First-principles data

HSE gives InSe$_2$ (C2/m) a calculated E$_g$^dir of 1.19 eV.
r²SCAN gives La$_4$Cu$_5$Sb$_8$ (P4mm) a principal plasma energy ratio ħω_p,mid/ħω_p,max of 1, a flat-surface absorptance averaged over the solar spectrum of 47 %, a T$_{vis}$ (daylight, 10 nm thick film) of 23 %, a Q$_{LSP}$ (−ε′/ε″) at 633 nm of 0.00, a 633 nm reflectivity of 50 % and an absolute reflectance anisotropy between polarizations at 633 nm of 0 points.
HSE predicts that Ta$_2$Pd$_3$Se$_8$ (Pbam) has a calculated E$_g$^dir of 1.30 eV.
r²SCAN gives SrGa$_2$S$_4$ (Cccm) a density of 3.53 g/cm3, an E$_{compound}$ − E$_{competing}$ phases of 14 meV per atom and a cohesive energy (E$_{coh}$) of 4.12 eV/atom.
r²SCAN predicts that Sr$_4$Cu$_3$Mn$_2$O$_4$S$_4$ (Ibam) has a bulk modulus of 93 GPa.
Boltzmann equation in r2SCAN gives AgGaTeSe (I2$_1$2$_1$2$_1$) a ratio of coherence conductivity κ$_c$ to total lattice thermal conductivity κ$_L$ at room temperature (BTE with the r2SCAN functional) of 15.78 %, a κ$_{ph}$ anisotropy ratio (max/min, 300 K, r2SCAN-BTE) of 1.16, a smallest principal value of the lattice thermal conductivity tensor at room temperature from the Boltzmann transport equation with r²SCAN of 0.67 W m-1 K-1, a mean fractional phonon linewidth at room temperature from r²SCAN Boltzmann transport calculations of 5.50 % and an average lattice thermal conductivity at room temperature (r2SCAN) of 0.711 W m-1 K-1.
r²SCAN gives rock-salt SrO (Fm-3m) a net magnetization of 0.00 μ_B/atom.
r²SCAN predicts that LiCaSb (Pnma) has a G of 29 GPa and an elastic modulus (E) of 70 GPa.